crystal; system; method; remark; adsorption-induced change in vacuum level, ΔE_vac [eV]; adsorbate magnetic moment, Hirshfeld spin analysis, magnitude [μ_B]
CH3 adsorbed on Si(111), with one H on each top Si atom; coverage 0.87 per nm², intact; r²SCAN+rVV10; "at best metastable, as a reacted form is lower in r2SCAN+rVV10; a bond of the surface opens"; -0.16; 0.04